formula	space group	case	theory	remark	log₁₀ cv for 50% He trapping at 100 °C (cv in vacancies per host atom)	log₁₀ cv for 50% He trapping at 400 °C (cv in vacancies per host atom)	log₁₀ cv for 50% He trapping at 800 °C (cv in vacancies per host atom)
orthorhombic TiSi2	Fddd, no. 70	He bound to the Si vacancy	RPBE on rescaled r2SCAN geometries	not checked against measurements	-35.3	-19.6	-12.3
Ni	Fm-3m	He trapped at a vacancy, ferromagnetic	PBEsol on rescaled RPBE geometries	not checked against measurements	-36.4	-20.0	-12.4
cubic Al3Sc	Pm-3m, no. 221	He bound to the Sc vacancy	RPBE on rescaled r2SCAN geometries	not checked against measurements	-29.7	-16.9	-11.0